Simulation summary

Within DFT-HSE06, CsKRb2Mg4Sb4 (No. 107) (remark: doubtful: it includes the strain energy of another functional's geometry) is found to have an energy of mixing from CsRbMg2Sb2 and KRbMg2Sb2 in the P4mm structure of 1.636 meV/atom.
TiCo4Ga (No. 216) (in the LuCo4Ga lattice) was studied in DFT-r2SCAN (remark: doubtful), where its lowest optical phonon at the zone centre (negative if imaginary) equals 70.70 cm⁻¹.
Within DFT-PBEsol, Al2S2Se (No. 109) is found to have a long-wavelength refractive index (mean over directions) of 2.216 and a birefringence (extraordinary less ordinary index) of -0.057.
In4Al2N5As (No. 156) was studied in DFT-r2SCAN, where its density equals 5.813 g/cm³, its mean distance to the nearest neighbour equals 2.070 Å, its lattice constant a equals 3.532 Å, its lattice constant c equals 17.40 Å and its mean distance from the As site to its 4 nearest neighbours equals 2.417 Å.
dhcp Pd (-0.8% [11-20] uniaxial strain) was studied in HSE12s, where its density of states within about 0.2 eV of the Fermi level equals 0.973 states/eV per atom, its mean Fermi velocity equals 3.765 10⁵ m/s, its energy relative to the unstrained cell equals -17.61 meV/atom and its uniaxial stress, positive in tension equals 5.363 GPa.
Within DFT-r2SCAN, LaN (I-43m) is found to have a formation energy of -1.29 eV/atom. In the lab, LaN (NaCl type, Fm-3m) shows a formation enthalpy of -72 kcal/mol.
Within DFT (LDA), ordered Sn0.5Ge0.25Si0.25 (No. 160) is found to have a shear modulus (Hill average) of 34.23 GPa, a Young's modulus (Hill average) of 86.24 GPa, an elastic constant C11 of 110.5 GPa, an elastic constant C12 of 37.72 GPa, an elastic constant C13 of 31.61 GPa and an elastic constant C33 of 115.8 GPa.
Within MACE-MPA-0+D3(BJ) (machine-learned potential), LiNbOsSn (No. 216) is found to have a bulk modulus of 220 GPa.
Within PET-OMAD-S (machine-learned potential), TiRu3 (No. 221) (remark: without LO-TO splitting) is found to have a highest zone-center phonon of 258 cm-1.
ZnV2O6 (No. 38) was studied in DFT (LDA), where its electron effective mass equals 1.46 m_e.
Within TASK, CsGaSbH (No. 156) is found to have an electron effective mass of 0.09 m_e.
Within DFT-PBEsol, CaTaN2 (No. 166) (remark: without LO-TO splitting) is found to have a highest zone-center phonon of 622 cm-1.